* Cu3AsSeS3 (space group Cm, no. 8): DFT (r2SCAN) mass per unit volume 4.83 g/cm3, ΔE vs. competing phases 33 meV/atom, density of states at the Fermi level 0.09 per eV per atom
* V2PbSr2O8 (space group R3m, no. 160): r2SCAN+U mass per unit volume 5.49 g/cm3, ΔE vs. competing phases 4 meV/atom
* Ga2Mg5La(103) surface (space group Immm, no. 71): r2SCAN+rVV10 vacuum work function 4.01 eV
* Y6Se3S2 (space group R-3m): DFT (r2SCAN) bulk elastic modulus 79 GPa
* α-zirconium oxide phosphate: hybrid DFT (HSE06) calculated E_g (direct) 6.22 eV, calculated E_gap with SO coupling 6.04 eV
* Sb2S (space group P21/m, no. 11): r2SCAN+rVV10 E_form -0.05 eV atom⁻¹
* AgCd32Be7Te40 (space group I-4): r2SCAN+rVV10 bulk elastic modulus 45 GPa
* NbTe5 (space group Cmcm, no. 63): vdW-DF-cx E_form -0.22 eV atom⁻¹
* VNb3(310) surface (space group Fm-3m, no. 225): DFT (r2SCAN) E_surf 2.43 J m⁻²
* AlSiP3 (space group Pnma), (011) surface: DFT (r2SCAN) E_surf 0.90 J m⁻²
* Ti3La4O12 (space group R-3, no. 148): DFT (r2SCAN) E_form -3.66 eV atom⁻¹
* La11Au12GeBi16 (space group P1, no. 1): HSEsol average volume per atom 26.8 Å3/atom
* ordered Zr0.5Ti0.5S3 (space group Pm, no. 6): the study of doping limits (r2SCAN+rVV10, against HSE06's band edges) upper limit of the Fermi level under n-type doping, measured down from the CBM -0.72 eV, p-type doping limit above the VBM -0.36 eV
* Cd2Pb2As3P (space group C2): r2SCAN+rVV10 mass per unit volume 6.46 g/cm3, ΔE vs. competing phases 133 meV/atom, energy of cohesion 2.71 eV atom⁻¹, density of states at the Fermi level 0.00 per eV per atom
* orthorhombic calcium titanate(100) surface: r2SCAN+U+rVV10 E_surf 1.40 J m⁻²
* antiferroelectric lead zirconate, copper interstitial defect (Cu_i): BEEF-vdW (remark: may include the filling of a band) binding energy of a single interstitial Cu atom -3.18 eV
* GaTa4Si (space group P4/nbm, no. 125): DFT (r2SCAN) mass per unit volume 13.87 g/cm3, ΔE vs. competing phases 23 meV/atom, energy of cohesion 7.01 eV atom⁻¹, density of states at the Fermi level 0.50 per eV per atom
* InMgCuTe3 (space group C2221, no. 20): hybrid DFT (HSE06) calculated E_g (direct) 1.51 eV
* Th3Si2 (space group P4/mbm): DFT (r2SCAN) equilibrium crystal shape (ECS) elongation 1, Wulff shape flatness 1.026, area fraction of the dominant facet family in the Wulff shape 32 %, average surface energy of the equilibrium crystal shape 1.37 J m⁻², 5 nm particle formation energy -0.409 eV atom⁻¹, equilibrium crystal shape (ECS) sphericity Ψ 0.96
* half-Heusler BiPtLu: DFT (r2SCAN) mass per unit volume 13.25 g/cm3, ΔE vs. competing phases -172 meV/atom, energy of cohesion 5.19 eV atom⁻¹, density of states at the Fermi level 0.03 per eV per atom
* In2Ni3La (space group P-62m, no. 189): DFT (r2SCAN) mass per unit volume 8.36 g/cm3, ΔE vs. competing phases 39 meV/atom, energy of cohesion 4.12 eV atom⁻¹, density of states at the Fermi level 0.82 per eV per atom
* Sb8Te3S9 (space group P-1): HSE06+D3 average volume per atom 24.7 Å3/atom
* GdBaCl5 (space group C2/c, no. 15): hybrid DFT (HSE06) calculated E_g (direct) 5.25 eV
* ThGeTe (space group I4/mmm), (001) surface: DFT (r2SCAN) vacuum work function 4.91 eV